Computed values

## Mo1 S7 Te1 W3 in P3m1, Cl atom occupying a S lattice site (site 2 of 7), 1 in 28
r²SCAN+D3(BJ) results
remark: doubtful
net spin magnetization integrated over the cell: 0.126 μB
max. atomic spin moment ms: 0.057 μB